hybrid DFT (HSE06) predicts that K2LiZnBr5 in Cmc21 has a calculated band gap Eg of 4.18 eV.
DFT (r2SCAN) gives Y4PdIn3 in P4/mmm an absorption cross section per unit volume of a small sphere in water from 400 to 700 nm of 17 μm²/μm³ and an absorption cross section per unit volume of a small sphere in water from 700 to 1350 nm of 6.1 μm²/μm³.